Simulation summary

Crystal & Symmetry & System & Theory & Result \\
\hline
TiZrCa2O6 & Pmm2 & - & MACE-MPA-0 (machine-learned potential) & lowest Γ-point phonon frequency excluding acoustic modes (imaginary reported as negative) 73.62 cm^-1 \\
ZrS2 & - & sheet, +4.8% uniaxial strain in its plane, at right angles to a shortest lattice vector & LDA & lowest Γ-point phonon frequency excluding acoustic modes (imaginary reported as negative) 141.7 cm^-1 \\
Hf2ZrS6 & P-3m1 & - & PBE+D3(BJ) & lowest Γ-point phonon frequency excluding acoustic modes (imaginary reported as negative) 22.58 cm^-1; mean electronic dielectric constant ε∞ 9.429; mean long-wavelength refractive index 3.071 \\
Cd4Zn2SeS5 & P3m1 & - & Stillinger-Weber (force field) & lowest Γ-point phonon frequency excluding acoustic modes (imaginary reported as negative) 41.03 cm^-1 \\
Sn3Ge3Si2 & P3m1 & - & GFN1-xTB (tight binding) & lowest Γ-point phonon frequency excluding acoustic modes (imaginary reported as negative) 18.70 cm^-1 \\
PtSnS4 & P2/m & under an applied pressure of 2 GPa & PET-OMat-S+D3(BJ) (machine-learned potential) & lowest Γ-point phonon frequency excluding acoustic modes (imaginary reported as negative) 102.6 cm^-1 \\
rock-salt TiN & Fm-3m & +1.5% biaxial strain in the (110) plane, other dimensions held & MEAM (force field) & lowest Γ-point phonon frequency excluding acoustic modes (imaginary reported as negative) 502.8 cm^-1 \\
Mg3FeS8 & R-3 & - & MACE-MPA-0 (machine-learned potential) & lowest Γ-point phonon frequency excluding acoustic modes (imaginary reported as negative) 117.0 cm^-1 \\
NbTaNa2O6 & P4/mmm & - & PBE & lowest Γ-point phonon frequency excluding acoustic modes (imaginary reported as negative) -175.5 cm^-1; mean electronic dielectric constant ε∞ 5.690 \\
Rb2FBr & P4/mbm & at 8 GPa & PBE & lowest Γ-point phonon frequency excluding acoustic modes (imaginary reported as negative) -45.71 cm^-1; mean electronic dielectric constant ε∞ 2.800 \\
Al4YN5 & I4/m & - & PET-OMAD-S (machine-learned potential) & lowest Γ-point phonon frequency excluding acoustic modes (imaginary reported as negative) -169.6 cm^-1 \\
rock-salt silicon carbide & - & biaxially strained by +2% in the (001) plane & non-SCC DFTB (tight binding) & lowest Γ-point phonon frequency excluding acoustic modes (imaginary reported as negative) 742.6 cm^-1 \\
GaSc2YN4 & I-4m2 & - & PET-OMat-S (machine-learned potential) & lowest Γ-point phonon frequency excluding acoustic modes (imaginary reported as negative) -154.8 cm^-1 \\
CdCl2 (cadmium chloride) & - & two-dimensional (2D) nanosheet & PBEsol+D3 & lowest Γ-point phonon frequency excluding acoustic modes (imaginary reported as negative) 132.3 cm^-1 \\
AsGaAlP3 & P3m1 & - & PET-OMat-S (machine-learned potential) & lowest Γ-point phonon frequency excluding acoustic modes (imaginary reported as negative) 55.70 cm^-1 \\
Ti3MoSi4 & Pmmm & - & PBEsol & lowest Γ-point phonon frequency excluding acoustic modes (imaginary reported as negative) 67.97 cm^-1 \\
MoWTe4 & P-6m2 & - & PET-MAD-S 1.6+D3(BJ) (machine-learned potential) & lowest Γ-point phonon frequency excluding acoustic modes (imaginary reported as negative) 14.61 cm^-1 \\
chalcopyrite beryllium silicon nitride & I-42d & ε_[001] = -1.6%, uniaxial & PBEsol & lowest Γ-point phonon frequency excluding acoustic modes (imaginary reported as negative) 437.4 cm^-1; mean electronic dielectric constant ε∞ 4.607; mean long-wavelength refractive index 2.147; refractive index difference ne − no 0.003 \\
Cs4HfPbCl12 & R-3m & - & PBE & lowest Γ-point phonon frequency excluding acoustic modes (imaginary reported as negative) 18.46 cm^-1 \\
NbLiOH3 & P-1 & - & SevenNet-l3i5 (machine-learned potential) & lowest Γ-point phonon frequency excluding acoustic modes (imaginary reported as negative) 19.03 cm^-1 \\
Ga2TeSe & P-6m2 & under an applied pressure of 4 GPa & rVV10 & lowest Γ-point phonon frequency excluding acoustic modes (imaginary reported as negative) 32.64 cm^-1 \\
WS2 (tungsten disulfide) & - & two-dimensional (2D) nanosheet & optB88-vdW & lowest Γ-point phonon frequency excluding acoustic modes (imaginary reported as negative) 285.0 cm^-1 \\
Sn3Si4Ge7 & R3m & - & PET-MAD-S 1.6 (machine-learned potential) & lowest Γ-point phonon frequency excluding acoustic modes (imaginary reported as negative) 30.30 cm^-1 \\
GaInPAs & P3m1 & biaxially strained by -2.4% in the (0001) plane & PBEsol & lowest Γ-point phonon frequency excluding acoustic modes (imaginary reported as negative) 47.19 cm^-1 \\
Co3S4 (tricobalt tetrasulfide) & Fd-3m & +2.25% biaxial strain in (001), no Poisson relaxation & MACE-MPA-0 (machine-learned potential) & lowest Γ-point phonon frequency excluding acoustic modes (imaginary reported as negative) 114.8 cm^-1 \\
Ti6HfC7 & R-3m & - & GFN1-xTB (tight binding) & lowest Γ-point phonon frequency excluding acoustic modes (imaginary reported as negative) 75.50 cm^-1 \\
NbS2 (niobium disulfide) & - & two-dimensional (2D) nanosheet, at the lattice parameters of NbSe2 & PET-MAD-S 1.6 (machine-learned potential) & lowest Γ-point phonon frequency excluding acoustic modes (imaginary reported as negative) 207.4 cm^-1 \\
β-MoSi2 & P6222 & +1.6% uniaxial strain along [1-100] & PET-OMAD-S (machine-learned potential) & lowest Γ-point phonon frequency excluding acoustic modes (imaginary reported as negative) 182.0 cm^-1 \\
HgCdTe2 & P-4m2 & ε_[100] = +1%, uniaxial & Stillinger-Weber (force field) & lowest Γ-point phonon frequency excluding acoustic modes (imaginary reported as negative) 63.63 cm^-1 \\
LuTiSi2O7 & C2/c & - & SevenNet-l3i5 (machine-learned potential) & lowest Γ-point phonon frequency excluding acoustic modes (imaginary reported as negative) 67.61 cm^-1 \\
AlCu & P4/mmm & +0.75% biaxial strain in the (001) plane & PBEsol & lowest Γ-point phonon frequency excluding acoustic modes (imaginary reported as negative) 232.9 cm^-1 \\
Mo2WNbS8 & P3m1 & - & GFN1-xTB (tight binding) & lowest Γ-point phonon frequency excluding acoustic modes (imaginary reported as negative) 11.67 cm^-1 \\